r²SCAN+rVV10 with HSE06 band edges run on P21/m ZrSe3(001) on P2/c Lu2WO6(001) finished: valence offset (film less substrate) = 1.50 eV, conduction offset (film less substrate) = -2.30 eV
r²SCAN+rVV10 with HSE06 band edges run on Im-3 CoSb3(110) on Fd-3m Si(110) finished: valence offset (film less substrate) = 0.305 eV, conduction offset (film less substrate) = -0.0170 eV
r²SCAN+rVV10 with HSE06 band edges run on film of cubic Cu3TaSe4(110) on cubic ZnSe(110) finished: valence offset (film less substrate) = 0.685 eV, conduction offset (film less substrate) = 0.738 eV
r²SCAN+rVV10 with HSE06 band edges run on film of trigonal Te(10-10) on tetragonal ZnGeAs2(100) finished: valence offset (film less substrate) = -0.0664 eV, conduction offset (film less substrate) = -0.676 eV
r²SCAN+rVV10 with HSE06 band edges run on film of trigonal BaZnO2(01-12) on cubic ZnSe(110) finished: valence offset (film less substrate) = -0.830 eV, conduction offset (film less substrate) = 0.809 eV
r²SCAN+rVV10 with HSE06 band edges run on film of trigonal Ag2BaS2(0001) on rhombohedral Bi2Te2Se(0001) finished: valence offset (film less substrate) = 0.301 eV, conduction offset (film less substrate) = 1.99 eV
r²SCAN+rVV10 with HSE06 band edges run on film of palmierite-type Sr3V2O8(0001) on cubic Ge(100) finished: valence offset (film less substrate) = -4.03 eV, conduction offset (film less substrate) = 0.531 eV
r²SCAN+rVV10 with HSE06 band edges run on film of orthorhombic Rb2Se3(110) on tetragonal CuInS2(101) finished: valence offset (film less substrate) = 0.178 eV, conduction offset (film less substrate) = 0.533 eV
r²SCAN+rVV10 with HSE06 band edges run on film of cubic CaSe(100) on hexagonal MoSe2(0001) finished: valence offset (film less substrate) = 0.242 eV, conduction offset (film less substrate) = 1.69 eV
r²SCAN+rVV10 with HSE06 band edges run on film of cubic In2O3(100) on cubic BaS(100) finished: valence offset (film less substrate) = -1.80 eV, conduction offset (film less substrate) = -2.26 eV
r²SCAN+rVV10 with HSE06 band edges run on F-43m ZnS(110) on R-3c Ga2O3(01-12) finished: valence offset (film less substrate) = 1.97 eV, conduction offset (film less substrate) = 0.738 eV
r²SCAN+rVV10 with HSE06 band edges run on P-3m1 CaCd2Sb2(10-11) on P42/mnm TiO2(101), fit 4 finished: valence offset (film less substrate) = 3.24 eV, conduction offset (film less substrate) = 0.445 eV
r²SCAN+rVV10 with HSE06 band edges run on film of monoclinic InTaO4(11-1) on hexagonal CdSe(10-10) finished: valence offset (film less substrate) = -2.25 eV, conduction offset (film less substrate) = 1.66 eV
r²SCAN+rVV10 with HSE06 band edges run on P42/mnm GeO2(100) on P63/mmc BaAgP(10-10) finished: valence offset (film less substrate) = -3.69 eV, conduction offset (film less substrate) = -0.677 eV
r²SCAN+rVV10 with HSE06 band edges run on film of trigonal MgBr2(0001) on tetragonal CuInSe2(101) finished: valence offset (film less substrate) = -2.34 eV, conduction offset (film less substrate) = 2.37 eV
r²SCAN+rVV10 with HSE06 band edges run on R-3m Cs2O(0001) on F-43m InP(110), fit 3 finished: valence offset (film less substrate) = 1.18 eV, conduction offset (film less substrate) = 2.07 eV